Calculated properties

MgNi3O4 (R-3m, #166) (ε_biax = +1.2% in the (11-20) plane) was studied in DFT-PBEsol, where its strain normal to the (11-20) plane equals -1.044 %.